Calculated properties

crystal & system & theory & remark & result \\
\hline
interstitial molecular N2 in amorphous indium zinc oxide (In:Zn = 1:5) & averaged over sites bordering voids & HISS + transition-state theory with r2SCAN prefactors & a learned potential made the glass; not checked against measurements; a lower hop is often missed; one hop doesn't show how mobile it is & log10 of the lowest-barrier hop rate per second for N2 migration, charge 0, at 100 °C -8.4; log10 of the lowest-barrier hop rate per second for N2 migration, charge 0, at 250 °C -2.2; log10 of the lowest-barrier hop rate per second for N2 migration, charge 0, at 400 °C 1.2 \\
CH3C adlayer on the Rh(100) surface & surface cell area 1.16 nm² & rev-vdW-DF2 & the surface itself rearranges; a forced packing, past saturation & integral formation energy per adsorbate at 13.8 nm⁻², CH4(g)/H2(g) references 2.86 eV \\
the aqueous oxidation of the Si-Si bond of SiF3-SiH2OH (a cluster model of silicon) by HO2⁻ & 3 further explicit waters, etchant at 1 mol/L, multistep oxidation & ωB97M-V/SMD//B3LYP-D4 & this method missed its lab check & ΔG‡ at 25 °C (maximum rise in G from the reactants or any prior on- or off-path minimum) 66.2 kJ/mol; log₁₀(k_TST/s⁻¹) per bond (25 °C, [etchant] = 1 M) 1.2 \\
hydrogen interstitial (H_i) in amorphous In-Ti oxide with In:Ti = 5:1 & - & HSE06 (relaxed in HSE06) & a learned potential made the glass; not checked against measurements; the RPA puts such levels lower in energy; single trapped electrons weren't searched, and may be lower in hybrids & SD over sites of the (+1/-1) CTL (hydridic H only at q = -1) 0.16 eV \\
reaction Ru(dmpd)* → Ru* + dmpd* on Ru(10-15) precovered with 13.3 O per nm² & 1.35 nm² cell, dmpd: 2,4-dimethylpentadienyl & rev-vdW-DF2 & this method missed its lab check on clean surfaces' barriers; the surface itself rearranges; the layer rearranges into a higher form than its reference, and a lower one may exist; the search may have missed a lower arrangement of the layer; only an estimate, as no saddle converged & forward barrier Ea,fwd, referenced to the adsorbed reactant 3.22 eV \\
a-SiO2 (4.1 OH/nm²) & reaction (O)2Si(SiCl3)Cl* + H2O → (O)2Si(SiCl3)(OH)* + HCl (co-reactant's ligand exchange; following O-H* + Si2Cl6 → O-Si(SiCl3)Cl2* + HCl and then O-H* + O-Si(SiCl3)Cl2* → (O)2Si(SiCl3)Cl* + HCl; the grafted Si is bonded to two O of the surface; SiCl3 = trichlorosilyl), 1.45 nm² supercell & r2SCAN+rVV10 & one patch of a glass that a learned potential made & ZPE correction to the activation energy relative to the adsorbed state -0.03 eV; zero-point vibrational energy (ZPVE) correction to the transition state energy with respect to the isolated reactants 0.07 eV; ZPE correction to E_ads (before reaction) 0.09 eV; reaction zero-point energy change ΔZPE (infinitely separated reactants to infinitely separated products) -0.04 eV \\
reaction of WOCl2I2 with HI to form WOClI3 and HCl in the gas phase & - & transition-state theory with Eckart tunneling on PBE0-D3(BJ)//ωB97X-D3(BJ) & the same calculation in ωB97M-V missed its lab check on rates & common logarithm of the high-pressure limiting rate coefficient in cm³ molecule⁻¹ s⁻¹ at 100 °C -19.3; common logarithm of the high-pressure limiting rate coefficient in cm³ molecule⁻¹ s⁻¹ at 200 °C -18.0; common logarithm of the high-pressure limiting rate coefficient in cm³ molecule⁻¹ s⁻¹ at 300 °C -17.2; common logarithm of the high-pressure limiting rate coefficient in cm³ molecule⁻¹ s⁻¹ at 400 °C -16.6 \\
substitutional Sb at the Si dangling-bond site (three N neighbours) near the interface between Si3N4 and the polar faces of Al0.25Ga0.75N & depth 5.1 Å in a-Si3N4 from interface 2 with the N face (000-1) of Al0.25Ga0.75N & DFT-HSE06 & one site in one model; its depth differs with its charge; not checked against measurements & passivation reaction energy (negative if exothermic) exchanging atoms with rhombohedral Sb and Si (Fermi level at mid-gap of Al0.25Ga0.75N) 1.53 eV \\
H at an interstitial site in a-SnO2 & H attached to Sn at a distance of 1.72 Å, q = -1, no O closer to H than the one at 2.81 Å & DFT-r2SCAN & a learned potential made the glass; this method's wavenumbers just missed their lab check & harmonic ν_max of H 1873 cm^-1; Bader charge of the hydrogen atom -0.33 e \\
amorphous oxide with a metal composition of In:Ga:Zn = 2:1:1 & Zn atom (with a share of the trapped electrons; neighbours O at 1.88, 2.04 and 2.27 Å; nearest metal In at 2.80 Å; 1.6 Å from the defect) at an O vacancy with one H 2.6 Å away (charge -1; as H on metal; the missing O was bonded to 2 In and 2 Zn; the metals nearest to the vacant site are Zn at 1.6 Å, In at 1.9 Å, In at 2.1 Å, Zn at 2.5 Å and Zn at 3.5 Å) & DFT-r2SCAN & such values missed their lab check; a learned potential made the glass; metals trap two of the electrons, and in HSE06 such forms are almost never as stable as charge +1; the sign means little, as η is near 1 & C_Q (e²qQ/h) of ⁶⁷Zn 25.9 MHz; quadrupole asymmetry parameter η 0.95 \\
boron nitride & recoiling N atom, h-BN structure, bonded to 3 B, 192-atom cell, 0 K, r2SCAN+rVV10 lattice parameters, PKA direction [0.16 -1 0.84 0.47] in four-index notation, 60° off-bond, 1.0 Å impact parameter on the N atom 4.2 Å ahead, individual trajectory, recoil energy 24.8 eV & DFT-r2SCAN & not checked against measurements & trajectory's peak potential energy above that of the defect-free crystal 19.51 eV \\
zircon-type ZrSiO4 & Ti at the Si position, growth conditions chosen to minimise the dopant's formation energy, chemical potentials of -7.8 eV (Ti) and -7.11 eV (Si) referenced to the elements & r2SCAN with HSE06 band edges & not checked against measurements & formation energy in the +2 charge state with the Fermi level at the valence band maximum 0.63 eV; formation energy in the 0 charge state with the Fermi level at the valence band maximum 0.84 eV; formation energy in the -1 charge state with the Fermi level at the valence band maximum 6.41 eV; formation energy in the -2 charge state with the Fermi level at the valence band maximum 13.06 eV; formation energy (EF = Eg/2) 0.84 eV \\
single Ag atom adsorbed on the Ta(110) surface at a biaxial tensile strain of 3% & - & r2SCAN+rVV10 & this method missed its lab check on metal adatoms; the program warned about an electronic state & energy change on adsorbing an isolated atom on the surface (negative if bound) -3.432 eV \\
pristine Cu(111) & C atom (bonded to 3 H and O; one of 4 alike) of intact adsorbed Ge(OMe)4, surface coverage 1.14 nm⁻² & r2SCAN ΔSCF on r2SCAN+rVV10 geometries & not checked against measurements; at best metastable, as a reacted form is lower; the hole is probably overscreened in this small cell; a charge-transfer final state, so the main line may lie higher & core-level C 1s binding-energy shift (relative to C bonded to 3 H and O in gaseous Ge(OMe)4, after adding the adsorbate-free surface's work function) -1.21 eV; final-state (screening) part of the C 1s shift (relative to C bonded to 3 H and O in gaseous Ge(OMe)4, after adding the adsorbate-free surface's work function) -1.59 eV \\
Zr(NEtMe)4 adsorbed on bare Si0.5Ge0.5(100), with buckled dimers (p(2×2)) & associative (non-dissociative) adsorption at 0.41 nm⁻² & r2SCAN+rVV10 & partly dissociated, with a bond stretched by over 18%; one random arrangement of the alloy & shortest adsorbate–surface Zr–Ge distance 3.06 Å; shortest adsorbate–surface N–Si distance 1.85 Å; maximum adsorption-induced Zr–N bond length change 0.397 Å; maximum adsorption-induced C–N bond length change 0.047 Å; largest change in C–C bond distance upon adsorption -0.018 Å \\
amorphous In-Ga-O with In:Ga = 3:1 & O atom (bonded to 3 In and 1 Ga; 2.71 Å from the defect) at an O vacancy holding two H (charge +2; as one H on metal and a hydroxyl; the missing O was bonded to 4 In; nearest metals In at 2.2 Å, In at 2.2 Å, In at 2.2 Å, In at 2.7 Å and In at 3.8 Å) & DFT-r2SCAN & such values missed their lab check; a learned potential made the glass & ¹⁷O quadrupolar coupling constant C_Q 2.74 MHz; quadrupole asymmetry parameter η 0.16 \\
a 5-atom Fe cluster on bare AlN(10-10) & lowest form found, unreacted with the surface & DFT-PBEsol & the same calculation in r2SCAN+rVV10 missed its lab check & Eb/n relative to isolated adatoms (positive = attractive) 1.21 eV; binding energy of one atom to the rest of the adsorbed cluster, relative to an isolated adatom (positive if bound) 1.81 eV; energy per metal atom referenced to the bulk phase of the metal 1.49 eV; Eb = (E_slab + n E_atom − E_cluster/slab)/n 4.16 eV; E_3 + E_2 − EN (adsorbed clusters, N the total number of atoms) 1.96 eV \\
SiH3CH3* dissociation to CH3* and SiH3* on the Si-terminated TaSi2(10-12) surface at a precoverage of 6.5 I nm⁻² & surface cell area 1.53 nm² & r2SCAN+rVV10//rev-vdW-DF2 & not checked against measurements; the surface itself rearranges; an adsorbed state may be short-lived; the layer rearranges into a higher form than its reference, and a lower one may exist; the search may have missed a lower arrangement of the layer & ΔE_rxn (species adsorbed separately) 1.35 eV \\
zinc-blende silicon carbide & Al at the Si position paired with the C vacancy, 3C polytype, charge 0, spin 1/2, about Cs symmetry, nucleus: Si with 4 C at 1.88 to 1.90 Å, 3.04 Å from the atom with the most spin & r2SCAN on HSE06 geometries & - & Voronoi spin population of the atom 0.013 electrons \\
free-standing (101) slab of tetragonal (P42/nmc) HfO2 with 8 cation layers & 4 oxygen per 45 Å² of each face exchanged for 2 fluorine apiece, indices for lattice parameters 3.6, 3.6 and 5.2 Å & PBEsol on r2SCAN+rVV10 geometries & not checked against measurements; it may have no barrier to the lower form; only metastable & surface formation energy (mean of both faces, relative to the crystal and free HF and H2O at 0 K) -0.86 J/m^2; relative energy ΔE with the bulk m-phase (P21/c) and isolated HF and H2O at 0 K as reference states -15.7 meV per cation; size of the vacuum-level shift from one face to the other 0.04 eV \\
NiAl (CsCl structure) Σ3 (111)[1-10] STGB containing Mg substituted for Al & areal solute density 1.76 atoms/nm² & r2SCAN + Landauer transport & this method missed its lab check on pure metals' clean boundaries; may not be converged & added area-specific resistance vs. the undoped boundary 0.109 fΩ m²; RA product 0.809 fΩ m²; electron reflection coefficient R (mean) 46.6 %; G/A (Landauer) 0.5766 ×10¹⁵ S/m² \\
single Au atom adsorbed on the Mo(110) surface at a biaxial tensile strain of 3% & - & transition-state theory on RPBE with r2SCAN+rVV10's prefactor & not checked against measurements & per-path rate constant for hopping in the lowest-barrier direction at 25 °C 1.5e+09 s⁻¹; per-path rate constant for hopping in the lowest-barrier direction at 100 °C 5.4e+09 s⁻¹; per-path rate constant for hopping in the lowest-barrier direction at 250 °C 2.3e+10 s⁻¹ \\
antipolar o-Hf0.5Zr0.5O2 (001) film (Pbca, freestanding, 6 cation layers thick) & Miller indices w.r.t. a = 10.0, b = 5.2, c = 5.1 Å, alternating Hf/Zr planes, clean, 1 V_O and 2 Gd_Hf per 53 Å², dopants in the outermost cation plane & LDA on r2SCAN+rVV10 geometries & the same calculation in r2SCAN+rVV10 missed its lab check; includes a lasting rearrangement of the host; the doped film is only metastable with the dopants in the middle; includes a rearrangement of a face with the dopants in the middle & segregation energy (mid-film reference, negative values favorable) -0.713 eV per Gd \\
clean (110) InP & reaction Bi(CH3)3(g) → Bi(CH3)2* + CH3* (dissociative adsorption; Bi(CH3)2 goes to the P atom and CH3 to the In atom) at two bonded surface atoms (bare In and bare P), 1.47 nm² supercell & HSE06-D3(BJ)//r2SCAN+rVV10 & not checked against measurements & reactant Ead (negative for exothermic adsorption) -1.15 eV; E_rxn of the product vs. separated reactants -1.77 eV \\